First-principles data

Compound & Symmetry & System & Method & Remark & Result \\
\hline
AgInTiZn & P4mm & (110) surface plane, 4.2 Å thick & r2SCAN & - & density of electronic states g(E) within roughly 0.2 eV on either side of the Fermi level 0.941 states/eV per atom \\
Hf$_{3}$In$_{2}$PdPt$_{2}$Zn & - & thin (010)-oriented layer, approximately 13 Å in thickness, {10-10}-oriented in the parent hexagonal frame, thallium in place of the outermost indium & MS-B86bl & - & work function φ 4.08 eV \\
Ga$_{8}$S$_{2}$Se$_{5}$Te & Pm & neutral S vacancy (site 2 of 2), 32-atom host supercell & r2SCAN+D3(BJ) & - & mean outward displacement of first-shell atoms from the defect site -0.043 angstrom; maximum host-atom displacement 0.554 angstrom \\
Co$_{2}$O$_{7}$P$_{2}$ & P2$_{1}$/c & (010) surface plane, 14.5 Å thick & HISS & not the ground state & electron affinity χ 2.69 eV \\
Ba$_{2}$MgOSr & P4/mmm & Y-for-Ba substitution, site fraction 1/12 & HSE06 & - & ΔE$_{sub}$ -0.40 eV \\
Cl$_{3}$CuRb & C2/c & neutral interstitial Li, 40-atom cell, chemical potentials of the pure elements & r2SCAN & doubtful: the cell, or its vacuum, may be too small for this result & formation energy E$_{f}$ -2.79 eV \\
Ir4CuAl3 & Fmmm & - & r2SCAN & - & unit cell dimension a 5.961 angstrom; b lattice parameter 5.962 angstrom; cell length c 11.94 angstrom; density 14.29 g/cm3; mean nearest-neighbour distance 2.565 angstrom; average distance from Al to its 8 nearest neighbors 2.581 angstrom \\
Ti3Au4 & I4/mmm & neutral Au vacancy (14-fold site), 35-atom cell, Au-rich & r2SCAN & - & formation energy E$_{f}$ 1.88 eV \\
Cu$_{2}$Ti$_{3}$ & I4/mmm & (110) surface plane, 6.5 Å thick & HSE06 & - & work function φ 4.40 eV \\
Pb$_{2}$SrTe$_{3}$ & Immm & - & PET-MAD-S 1.6 (machine-learned potential) & - & E$_{f}$ -1.03 eV atom⁻¹ \\
AlGaN$_{2}$ & Pna2$_{1}$ & (010) surface plane, 9.4 Å thick & WC & doubtful: it includes the strain energy of another functional's geometry & E$_{surf}$ 2.24 J/m² \\
Sr8Sb5Te & I-4 & neutral Sb vacancy (site 2 of 2), 28-atom cell, from the pure elements & r2SCAN+SOC & doubtful: it includes the strain energy of another functional's geometry & formation energy E$_{f}$ 1.88 eV \\
Ag$_{3}$CuF$_{8}$ & R$\bar{3}$m & Zn-for-Cu substitution, site fraction 1/4 & HISS & - & computed largest energy gap near the Fermi level 0.977 eV; computed HOMO-LUMO energy gap ΔE$_{HL}$ 0.789 eV; total magnetic moment per cell 9 μB; largest local magnetic moment (spin contribution) 0.816 μB \\
Al$_{4}$C$_{5}$Zr$_{2}$ & R$\bar{3}$m & B-for-C substitution (next to 5 Al), site fraction 1/15 & HSE06 & - & ΔE$_{sub}$ 2.65 eV \\
In3Ga2AlAs6 & Pmm2 & Ge substituting for Ga, 1 in 4 & PBEsol & doubtful & ΔE$_{sub}$ 1.02 eV \\
Bi2Sb4S4Te5 & Cm & sheet, 1 layer & HSE12+SOC & - & valence band maximum below the vacuum level 5.49 eV \\